First-principles data

| Compound | Space group | System | experimental value | Functional | Theoretical minimum vertical band gap [eV] |
|---|---|---|---|---|---|
| rhombohedral BaTiO3 | R3m | at 4 GPa | BaTiO3 (P4mm) at ambient pressure: smallest direct gap = 3.05 eV (298 K, optical absorption) | DFT-LDA | 2.111 |
| Ba3CdO4 | Cmmm | on the lattice of Ba3SrO4 | - | DSH | 3.923 |
| SbNO | Cc | - | - | evGW0@r²SCAN | 3.670 |
| InAl2PAs2 | I-4m2 | at 1 GPa | - | DSH | 2.152 |